Computed values

hybrid DFT (HSE06) predicts that the (110) surface of chalcopyrite ZnSiSb2 (12.8 Å thin film) has a calculated band-gap energy of 0.63 eV. hybrid DFT (HSE06) gives the (11-20) surface of Ni2LaMgSi2 (No. 164) (8.2 Å thin film) a calculated band-gap energy of 0.00 eV. hybrid DFT (HSE06) predicts that HfBi2Cu2O4S2 (No. 69) has a calculated band-gap energy of 1.44 eV. r2SCAN+SOC predicts that the (110) surface of AgPt2B (No. 11) (12.5 Å thin film) has a calculated band-gap energy of 0.00 eV. hybrid DFT (HSE06) predicts that the (100) surface of Sn2AuPdLa (No. 129) (6.9 Å thin film) has a calculated band-gap energy of 0.00 eV. HISS predicts that the (11-20) surface of V2Fe (P-3m1) (8.1 Å film) has a calculated band-gap energy of 0.00 eV. hybrid DFT (HSE06) gives the (0001) surface of RbMo3Se3 (P63/m) (8.9 Å film) a calculated band-gap energy of 0.69 eV. hybrid DFT (HSE06) gives a (10-10) slab of ZnMo2 (t_film ≈ 12 Å, surface ∥ parent {211}_cubic, outermost Mo → Al) a calculated band-gap energy of 0.00 eV.